Simulation summary

Q: What does r²SCAN give for P interstitial in a-Ti37Al27C36 (relaxed from the largest voids, mean over sites) (remark: a learned potential made the glass)?
A: The magnetic moment of P (at the easiest hop's saddle) is 0.0 μB and the distance from P to its nearest atom (at the easiest hop's saddle) is 2.30 Å.